Computed values

r2SCAN predicts that a Zn atom (bonded to 4 O; 3.21 Å from the defect) at interstitial H (charge -1; as H on metal; nearest metals Zn at 1.6 Å, Zn at 1.7 Å, Zn at 3.0 Å, Ga at 3.1 Å and Zn at 3.2 Å) in a-InGaZnO₄ (remark: not checked against measurements; a learned potential made the glass; usually not the lowest form at this charge; without the cell's charged background, about 0.2 eV higher per unit of positive charge; with the core hole its sign may differ) has a ΔEB(Zn 1s, initial state) with respect to the pristine-film Zn average of -0.10 eV and a change in the atom's initial-state Zn 1s binding energy on introducing the defect of -0.11 eV.